First-principles data

compound  system  functional  remark  result
bare Ru(0001)  tris(tert-butoxy)(hydroxy)silane adsorbed on a full inhibitor layer of aniline (bound by aniline → C6H6N* + ½ H2; 1.9 per nm²), 1.57 nm² cell  transition-state theory on optB88-vdW//r2SCAN+rVV10  not checked against measurements; with estimated vibrations  activation energy of non-dissociative desorption at 250 °C (Arrhenius) 1.61 eV; log10 k_des (k_des in s⁻¹) for desorption of the intact molecule at 150 °C 0.5; log10 k_des (k_des in s⁻¹) for desorption of the intact molecule at 250 °C 4.2; log10 k_des (k_des in s⁻¹) for desorption of the intact molecule at 350 °C 6.7
(2×1) oxygen-covered Mo(110) surface (½ ML in threefold sites)  tetrakis(dimethylamido)hafnium adsorbed on a full inhibitor layer of butanethiol (bound by BuSH → C4H9S* + ½ H2; 5.0 per nm²), A = 1.82 nm² per cell  r2SCAN+rVV10  not checked against measurements  molecular adsorption energy (negative if bound) -0.72 eV
clean TiN(100) surface  reaction PC4H10O3* → C4H8 + PH2O3* at a full inhibitor layer of butylphosphonic acid (bound by BuPO3H2 → PC4H10O3* + ½ H2; 5.6 per nm²), A = 1.78 nm² per cell  transition-state theory on optB88-vdW//r2SCAN+rVV10  r2SCAN+rVV10 missed its lab check on layers' densities and losses; faster ways of decomposing weren't searched; other bonds change too; the products may lie far above their lowest places; the saddle may be that of another motion; with estimated vibrations  log10 of the site-normalized net reaction rate in s⁻¹ at 150 °C, with competing channels neglected -36.3; log10 of the site-normalized net reaction rate in s⁻¹ at 250 °C, with competing channels neglected -26.8; log10 of the site-normalized net reaction rate in s⁻¹ at 350 °C, with competing channels neglected -20.4; log10 of the site-normalized net reaction rate in s⁻¹ at 450 °C, with competing channels neglected -15.7
MoOF4-reacted amorphous WO3 (4.1 OH/nm², tungsten native-oxide model), i.e. after O-H* + MoOF4 → O-MoOF3* + HF  reaction MoOF3* + H2 → MoHF3(OH)*, A = 1.46 nm² per cell  ωB97M-V//r2SCAN+rVV10  not checked against measurements; one patch of a glass that a learned potential made; the precursor's own reaction is doubtful  ΔE, separated reactants → adsorbed products, annealed surface 0.84 eV
clean W(110) surface  reaction [C3H4F3S]* + HfCl4 → Cl* + [C3H4F3S]HfCl3 at a full inhibitor layer of CF3C2H4SH (bound by CF3C2H4SH → C3H4SF3* + ½ H2; 6.1 per nm²), less one molecule per cell,, in-plane cell area 1.48 nm², pressure of the gas 10 Pa  transition-state theory on optB88-vdW//r2SCAN+rVV10  not checked against measurements; from a constrained structure, not a true saddle; the reference layer relaxed to a lower form; the top may be a constrained point on the way into the layer; with estimated vibrations  Arrhenius activation energy for reaction from the adsorbed state (250 °C) 1.69 eV; log k (base 10, k in s⁻¹) for the surface reaction from the adsorbed state at 250 °C -4.6; log kb (base 10, backward reaction, s⁻¹) at 250 °C 5.9; decadic logarithm of the reaction probability per incident molecule at 250 °C -17.3
amorphous HfO2 with 6.7 OH per 100 Å² of surface  reaction O-H* + Hf(NO3)4 → O-Hf(NO3)3* + HNO3 at a full inhibitor layer of (dimethylamino)trimethylsilane (bound by SiMe3(NMe2) + H* → SiC3H9* + C2H7N; 2.5 per nm²), A = 1.19 nm² per cell  HSE06-D3(BJ)//r2SCAN+rVV10  not checked against measurements; one patch of a glass that a learned potential made  reaction energy to the fully separated products, referenced to the separated reactants -0.73 eV
clean Rh(111) surface  reaction MoF6 → MoF5* + F*, in-plane cell area 0.99 nm², pressure of the gas 10 Pa  transition-state theory on rev-vdW-DF2//r2SCAN+rVV10  this method missed its lab check on sticking probabilities; its electronic state is in doubt; r2SCAN+rVV10's magnetism here may be an artefact  Arrhenius activation energy for reaction from the adsorbed state (250 °C) 0.41 eV; log k (base 10, k in s⁻¹) for the surface reaction from the adsorbed state at 250 °C 7.8; log kb (base 10, backward reaction, s⁻¹) at 250 °C 11.1; log₁₀ of the forward reaction rate per surface site (s⁻¹) at 250 °C, back reaction ignored 3.8
bare Co(0001)  reaction Hf(NMe2)4 → C8H23HfN4* + H* (by C-H scission; Hf(NMe2)4 = tetrakis(dimethylamido)hafnium) at a full inhibitor layer of butanal (bound by butanal → C4H7O* + ½ H2; 6.1 per nm²), less one molecule per cell,, 1.47 nm² cell, gas at 10 Pa  transition-state theory on rev-vdW-DF2//r2SCAN+rVV10  not checked against measurements; a product has no bond to the surface, and might desorb; an unconfirmed saddle; assumes that the H is carried off; the inhibitors move aside, over an unknown barrier; the reference layer relaxed to a lower form; with estimated vibrations  log10 of the site-normalized net reaction rate in s⁻¹ at 150 °C, with competing channels neglected -21.7; log10 of the site-normalized net reaction rate in s⁻¹ at 250 °C, with competing channels neglected -18.6; log10 of the site-normalized net reaction rate in s⁻¹ at 350 °C, with competing channels neglected -16.4
clean Cu(111) surface  (1,3-cyclohexadiene)(methylcyclopentadienyl)iridium adsorbed on a full inhibitor layer of aniline (bound by aniline → C6H6N* + ½ H2; 5.4 per nm²), less one molecule per cell,, in-plane cell area 1.48 nm², pressure of the gas 10 Pa  transition-state theory on rev-vdW-DF2//r2SCAN+rVV10  not checked against measurements; with estimated vibrations  log10 of the equilibrium fractional coverage of the molecular (non-dissociated) precursor state at 250 °C, ignoring its reactions -9.9
(0001) facet of hexagonal La2O3 bearing 10.0 hydroxyl (OH) groups per square nanometer  MoF6 adsorbed, in-plane cell area 1.20 nm², pressure of the gas 10 Pa  transition-state theory on r2SCAN+rVV10  not checked against measurements; includes a surface proton's move; the slab has a lower form; the surface has many forms, and lower ones may exist  log10 of the equilibrium fractional coverage of the molecular (non-dissociated) precursor state at 250 °C, ignoring its reactions 0.0
Cu2O(100) slab with 5.6 bridge-bonded OH per nm² (native Cu oxide model)  reaction O-H* + MoO2(acac)2 → O-MoO2(acac)* + Hacac (MoO2(acac)2 = bis(acetylacetonato)dioxomolybdenum), A = 1.43 nm² per cell  HSE06-D3(BJ)//r2SCAN+rVV10  not checked against measurements  reaction energy to the fully separated products, referenced to the separated reactants -0.95 eV
bare TaN(100), cubic phase, distorted  MoCl5 adsorbed on a full inhibitor layer of pyridine (bound by pyridine → C5H4N* + ½ H2; 5.2 per nm²), less one molecule per cell,, A = 1.54 nm² per cell  r2SCAN+rVV10  not checked against measurements; the adsorbed precursor is ionized, so this holds only at about one per cell; the ideal slab's distortion is peculiar to this cell  molecular adsorption energy (negative if bound) -2.49 eV
α-cristobalite SiO2(101) surface with 4.9 NH2 groups per nm²  reaction N-H* + Hf(MeCp)2Me(OMe) → N-Hf(MeCp)2Me* + MeOH (Hf(MeCp)2Me(OMe) = methoxo(methyl)bis(methylcyclopentadienyl)hafnium), A = 1.63 nm² per cell  ωB97M-V//r2SCAN+rVV10  not checked against measurements; the slab has a lower form; the surface is metastable, as it has a lower form  reaction energy to the fully separated products, referenced to the separated reactants 0.10 eV
amorphous Si3N4 with 4.3 NH2 and 4.3 NH per nm², carrying the product of Ru(PhEt)(Et-chd) → Ru(PhEt)* + Et-chd  reaction Ru(PhEt)* + H2 → RuH(PhEt·H)*, 1.16 nm² cell  rev-vdW-DF2//r2SCAN+rVV10  not checked against measurements; a lower path may exist; a spin crossing wasn't calculated; includes a rearrangement of the surface; its edge-sharing tetrahedra may be unusually reactive; its electronic state is in doubt; one patch of a glass that a learned potential made; the precursor's own reaction is doubtful; the reference surface relaxed to a lower form; the slab has a lower form; the surface rearranged as it relaxed  activation energy Ea referenced to the adsorbed state 0.37 eV
amorphous MoO3 with 4.1 OH per nm² (a model of molybdenum's native oxide), carrying the product of O-H* + Mo(NtBu)2(NMe2)2 → O-Mo(NtBu)2(NMe2)* + HNMe2  reaction Mo(NtBu)2(NMe2)* + H2 → MoH(NtBu)2* + HNMe2, A = 1.46 nm² per cell  rev-vdW-DF2//r2SCAN+rVV10  not checked against measurements; one patch of a glass that a learned potential made  reaction energy to the fully separated products, referenced to the separated reactants 1.03 eV
amorphous Al2O3 with 7.2 OH per 100 Å² of surface  reaction Mo(CO)6 → Mo(CO)5* + CO at a full inhibitor layer of octylphosphonic acid (bound by OctPO3H2 → OctPO3H2*; 4.5 per nm²), less one molecule per cell,, in-plane cell area 1.11 nm², pressure of the gas 10 Pa  transition-state theory on rev-vdW-DF2//r2SCAN+rVV10  not checked against measurements; a higher saddle may lie on the way; an unconfirmed saddle; one patch of a glass that a learned potential made; the reference layer relaxed to a lower form; the slab has a lower form; with estimated vibrations  log k (base 10, k in s⁻¹) for the surface reaction from the adsorbed state at 250 °C -12.7
hydroxyl-covered wurtzite ZnO(0001) (bridging OH coverage 5.6 nm⁻²)  reaction [C4H9S]* + MoO2Cl2 → Cl* + [C4H9S]MoO2Cl at a full inhibitor layer of butanethiol (bound by BuSH + OH* → C4H9S* + H2O; 5.5 per nm²), less one molecule per cell,, in-plane cell area 1.44 nm², pressure of the gas 10 Pa  transition-state theory on r2SCAN+rVV10  not checked against measurements; from a constrained structure, not a true saddle; in the adsorbed product the ligand only bridges to the surface; other bonds change too; the polar slab has an unscreened field; the separated products may be too high; the top may be a constrained point on the way into the layer; with estimated vibrations  log10 of the site-normalized net reaction rate in s⁻¹ at 250 °C, with competing channels neglected -5.2; log10 of the site-normalized net reaction rate in s⁻¹ at 400 °C, with competing channels neglected -4.3; log10 of the site-normalized net reaction rate in s⁻¹ at 550 °C, with competing channels neglected -3.8
disordered RuO2 layer on Ru(0001), with 3.8 OH per nm² (a model of ruthenium's native oxide)  reaction [C4H9S]* + Ru(EtCp)2 → EtCp* + [C4H9S]Ru(EtCp) (Ru(EtCp)2 = bis(ethylcyclopentadienyl)ruthenium) at a full inhibitor layer of butanethiol (bound by BuSH + OH* → C4H9S* + H2O; 3.8 per nm²), less one molecule per cell,, 1.57 nm² cell  optB88-vdW//r2SCAN+rVV10  not checked against measurements; from a constrained structure, not a true saddle; its electronic state is in doubt; one patch of a glass that a learned potential made; the reference layer relaxed to a lower form  apparent barrier (transition state vs. separated reactants) 1.70 eV; activation energy Ea referenced to the adsorbed state 2.85 eV
fully OH-covered 4H-SiC(0001) with one OH on each top Si site  bis(cyclopentadienyl)ruthenium adsorbed, A = 0.98 nm² per cell  HSE06-D3(BJ)//r2SCAN+rVV10  not checked against measurements; on the hexagonally stacked one of this polytype's two terraces  molecular adsorption energy (negative if bound) -0.60 eV
hydroxylated monoclinic ZrO2(-111), with 4.5 bridging OH per nm²  reaction Ru(acac)2(CO)2 → Ru(acac)(CO)2* + acac* (Ru(acac)2(CO)2 = bis(acetylacetonato)dicarbonylruthenium), 1.33 nm² cell, gas at 10 Pa  transition-state theory on rev-vdW-DF2//r2SCAN+rVV10  this method missed its lab check on sticking probabilities; a higher saddle may lie on the way; crowded by its periodic images; includes a rearrangement of the surface; the adsorbed molecule has a nearly broken bond  Arrhenius activation energy for reaction from the adsorbed state (250 °C) 1.35 eV; log k (base 10, k in s⁻¹) for the surface reaction from the adsorbed state at 250 °C 1.0; log₁₀ of the forward reaction rate per surface site (s⁻¹) at 250 °C, back reaction ignored -1.3